Simulation summary

Within CCSD(T)//ωB97X-D3(BJ), the gas-phase ion-pair formation e⁻ + SiMe2(OSiMe3) → SiMe2⁺ + OSiMe3⁻ + e⁻ (remark: not checked against measurements) is found to have a thermochemical threshold at 0 K of 9.41 eV.

Within ωB97M-V//ωB97X-D3(BJ), the gas-phase dissociative ionization e⁻ + Ir(allyl)(CO)3 → Ir(allyl)(CO)2⁺ + CO + 2 e⁻ (remark: not checked against measurements; far from the other functionals) is found to have a thermochemical threshold at 0 K of 8.58 eV.

the gas-phase dissociative ionization e⁻ + TiCl3(SMe) → TiCl2(SMe) + Cl⁺ + 2 e⁻ was studied in PBE0-D3(BJ)//ωB97X-D3(BJ) (remark: not checked against measurements), where its thermochemical threshold at 0 K equals 16.96 eV.

Within B2GP-PLYP-D3(BJ)//ωB97X-D3(BJ), the gas-phase EI fragmentation SeCl(SH) + e⁻ → [Se(SH)]⁺ + Cl + 2e⁻ (remark: not checked against measurements; a ground state's spin is unsure) is found to have a thermochemical threshold at 0 K of 11.35 eV.

the dissociative attachment process e + RuHCl2 → Cl⁻ + RuHCl in the gas phase was studied in ωB97M-V//ωB97X-D3(BJ) (remark: not checked against measurements; a ground state's spin is unsure), where its thermochemical threshold at 0 K equals 0.22 eV.

Within r²SCAN-D4//ωB97X-D3(BJ), the gas-phase ion-pair formation e⁻ + SeO2Cl → SeOCl⁺ + O⁻ + e⁻ (remark: not checked against measurements) is found to have a thermochemical threshold at 0 K of 10.73 eV.

the gas-phase EI fragmentation ZnCl2(AsH3) + e⁻ → [ZnCl(AsH3)]⁺ + Cl + 2e⁻ was studied in r²SCAN-D4//ωB97X-D3(BJ) (remark: not checked against measurements), where its thermochemical threshold at 0 K equals 10.84 eV.

the gas-phase dissociative electron attachment e⁻ + NbO2(OH) → NbO(OH) + O⁻ was studied in PBE0-D3(BJ)//ωB97X-D3(BJ) (remark: not checked against measurements), where its thermochemical threshold at 0 K equals 5.21 eV.